Calculated properties

With transition-state theory on HSE06-D3(BJ)//r2SCAN+rVV10 with a ωB97M-V cluster correction, we obtain for the reaction PH2C(CH3)3(g) → PHC(CH3)3* + H* (dissociative adsorption) at the two atoms of one dimer (bare Ge and bare Ge) on 2×1-reconstructed Ge(001), otherwise H-terminated (2.56 nm² supercell) (remark: r2SCAN+rVV10 missed its lab check on barriers) a base-10 logarithm of the rate constant (s⁻¹) at 300 °C, with the adsorbed state as the initial state of 3.2, a base-10 logarithm of the rate constant (s⁻¹) at 400 °C, with the adsorbed state as the initial state of 4.6 and a base-10 logarithm of the rate constant (s⁻¹) at 500 °C, with the adsorbed state as the initial state of 5.7.